According to PBEsol, Al substituting for Zn in ZnO in F-43m (1 in 16) has an a-axis lattice constant of 4.548 angstrom, a doped-site bond distance d_avg, averaged over the 4 nearest neighbours of 1.800 angstrom and an atomic volume change ΔΩ/Ω0 of -0.144 %. According to PBE+D3(BJ), Se on the Te site (site 3 of 3) in tsumoite (BiTe) (with 16.7% selenium) has an a-axis lattice constant of 4.388 angstrom, a lattice parameter c of 23.65 angstrom, a doped-site bond distance d_avg, averaged over the 6 nearest neighbours of 3.093 angstrom and an atomic volume change ΔΩ/Ω0 of -2.422 %. At the r²SCAN level, an orthorhombic AlAs4Ga4P(100) slab in Imm2, no. 44 (8.0 Å thin film) shows a mean NN distance of 2.395 angstrom, a geometric slab thickness excluding atomic radii of 6.514 angstrom and a shortest interatomic distance of 2.322 angstrom. According to PBE, a rhombohedral PbSe2Sn(11-20) slab in R-3m, no. 166 (6.5 Å thin film) has a work function φ of 4.2 eV. At the RPBE level, a neutral W vacancy in WO3 in Cmcm (32-atom cell, W-rich) (remark: doubtful: it includes the strain energy of another functional's geometry) shows a defect formation energy of 12.7 eV. According to rSCAN, a trigonal HgSSeZn(11-20) slab in P3m1, no. 156 (4.0 Å thin film) has an electron affinity (EA) of 3.8 eV. According to vdW-DF-cx, a neutral N interstitial in Mo in Im-3m (32-atom cell, from the pure elements) (remark: doubtful: it includes the strain energy of another functional's geometry) has a defect formation energy of 0.1 eV. According to PBE, an orthorhombic AuPdSn8(010) slab in C222, no. 21 (17.4 Å thin film) (remark: doubtful: it includes the strain energy of another functional's geometry) has a surface energy per unit area of 0.4 J m-2.